Compound & Symmetry & Theory & v$_L$ (polycrystal) [km s⁻¹] & Transverse elastic wave velocity v$_t$ of the polycrystalline material [km s⁻¹] & Elastic Debye temperature [K] & lab value \\
\hline
tetragonal CsLiZnTe$_2$ & #119 & r²SCAN+rVV10, from the elastic constants & 3.05 & 1.81 & 189 & - \\
zircon (ZrSiO$_4$) & - & r²SCAN, from the elastic constants & 8.92 & 4.79 & 708 & longitudinal speed of sound = 8.935 km/s (zircon, single crystal, 298 K, Hill average from single-crystal elastic constants, ultrasonic pulse), transverse speed of sound = 4.828 km/s (zircon, single crystal, 298 K, Hill average from single-crystal elastic constants, ultrasonic pulse), Debye temperature = 725 K (zircon, derived from elastic constants) \\